Within PBEsol, Sc2TaNbO8 in I-4 is found to have a formation enthalpy of -3.20 eV atom⁻¹.

MoPt₂Ge₃ in Pmc2₁, no. 26 was studied in r2SCAN, where its formation enthalpy equals -0.38 eV atom⁻¹.